TiCoGe (P31m, #157), substitutional Mg on the Co site, site fraction 1/9
functional: SOGGA
density of states within about 0.4 eV of the Fermi level: 0.698 states/eV per atom
spin polarisation near the Fermi level: 0.21 %
net spin moment of the cell: 3.469 μB
largest spin moment on one atom: 0.547 μB

CrPd6Zn (Pmmm, #47)
functional: HISS
density of states within about 0.4 eV of the Fermi level: 0.433 states/eV per atom
spin polarisation near the Fermi level: -33.04 %
largest spin moment on one atom: 3.636 μB